Simulation summary

1. fluorinated hexagonal (wurtzite) ZnO(101̄0) with a surface F density of 11.9 nm⁻², surface O atom (bonded to 3 Zn, and to In of the adsorbate; 1.7 Å below the adsorbate-free surface's top heavy atom) beside reacted InMe3 (split into C2H6In (on F and O) and CH3 (on Zn)), 0.75 nm⁻² coverage: r²SCAN on r²SCAN+rVV10 geometries (remark: the surface is metastable, as it has a lower form; other products may be lower) ground-state QTAIM charge of O -1.25 e, O Bader charge (core-hole state, incl. hole charge) -0.80 e
2. hydroxylated monoclinic ZrO₂(1̄11) surface (4.5 bridging OH/nm²), surface O atom (bonded to H and Zr; accepting an H bond from O; 0.3 Å above the adsorbate-free surface's top heavy atom) beside intact adsorbed H2O, 0.75 nm⁻² coverage: r²SCAN on r²SCAN+rVV10 geometries (remark: a bond of the surface opens) ground-state QTAIM charge of O -1.29 e, O Bader charge (core-hole state, incl. hole charge) -0.80 e
3. hydroxylated α-cristobalite SiO₂(101) (single silanols, 4.9 OH/nm²), O atom (in C3H9O4Si; bonded to 2 O) of the adsorbed product of the step O-SiMe2(OMe)* + O3 → O-SiMe(OMe)(OOOMe)* (earlier: SiMe2(OMe)2 binds at O-H and loses OMe as MeOH), 0.61 nm⁻² coverage: r²SCAN on r²SCAN+rVV10 geometries (remark: the product may have lower forms; less sure, as electrons probably drifted into a level that the hole pulls down) O Bader charge (core-hole state, incl. hole charge) 0.02 e, adsorbate Bader electron gain in the core-hole state (overstates charge transfer) 0.08
4. cuprite (copper(I) oxide), pair made of substitutional Na on the Cu site and substitutional Mg on the Cu site, charge state +1: r2SCAN meta-GGA average net Bader charge of 2 oxygen atoms at a distance of 1.7 Å from the defect centre -1.24 e, average net Bader charge of 2 oxygen atoms at a distance of 2.5 Å from the defect centre -1.21 e, average net Bader charge of 3 copper atoms at a distance of 2.9 Å from the defect centre 0.51 e, average net Bader charge of 2 copper atoms at a distance of 3.4 Å from the defect centre 0.52 e, average net Bader charge of 2 oxygen atoms at a distance of 4.1 Å from the defect centre -1.13 e, QTAIM charge of a single Cu atom 4.2 Å away from the defect centre 0.56 e